Simulation summary

an In vacancy near the interface of HfO2 on In-terminated InAs(001) (1.0 Å into the InAs from interface 2, the lower cation-terminated (001) face of InAs against HfO2, at a site bonded to 2 As + 2 O) was studied in DFT-HSE06 (remark: one site in one model; a metastable level; the defect moves or rebonds away from this site; this method missed its lab check), where its +2/+1 CTL relative to the InAs VBM equals 0.02 eV, its trap level (+2/+1) below E<sub>C</sub> of InAs equals 0.23 eV, its ε(+2/+1) − E<sub>VBM</sub>, a-HfO<sub>2</sub> equals 2.17 eV and its depth of the (+2/+1) defect level below the conduction band edge of amorphous HfO<sub>2</sub> equals 3.39 eV.
H_i near Al<sub>2</sub>O<sub>3</sub>/In-terminated InAs(001) (2.1 Å into the InAs from interface 2, the lower cation-terminated (001) face of InAs against Al2O3, bonded to 1 As at charge +1, bonded to 1 In at charge -1) was studied in DFT-HSE06 (remark: one site in one model; one charge is only metastable; includes a wider rearrangement of the stack; not converged with the cell's size; this method missed its lab check), where its +1/-1 CTL relative to the InAs VBM equals 0.69 eV, its trap level (+1/-1) below E<sub>C</sub> of InAs equals -0.45 eV, its ε(+1/-1) − E<sub>VBM</sub>, a-Al<sub>2</sub>O<sub>3</sub> equals 2.51 eV and its depth of the (+1/-1) defect level below the conduction band edge of amorphous Al<sub>2</sub>O<sub>3</sub> equals 2.93 eV.